DFT results

According to PBE0@PBE, the (10-10) face of YF₃ in No. 164 (13.6 Å film) has a VBM depth below vacuum of 11.16 eV.

At the PBEsol+D3 level, a 2D form of GeS₂ in No. 137 (2 layers) shows a VBM depth below vacuum of 5.62 eV.

According to r²SCAN, the (11-20) surface of wurtzite AlN in P63mc (7.8 Å film) has a VBM depth below vacuum of 5.88 eV. Experimentally, AlN (P63mc) has an ionisation energy of 9.5 eV (air-exposed epitaxial film, unchanged after sputter and anneal, synchrotron ARUPS).

According to GGA-PBE, the (110) face of ordered KBr₀.₅I₀.₅ in No. 123 (8.9 Å film) has a VBM depth below vacuum of 5.20 eV.